DFT results

At the r²SCAN+rVV10 level, Sc substituting for Al at the 180° domain wall on (21-30) in wurtzite AlN (IDB*, kink density 1 per 2.5 cells, wall displacement via kink migration, charge 0, wall coverage one defect per 123 Å²) (remark: not checked against measurements) shows a defect binding energy at the domain wall, where positive values favor binding of 0.080 eV and a magnitude of the defect energy difference between the two domains of 0.000 eV.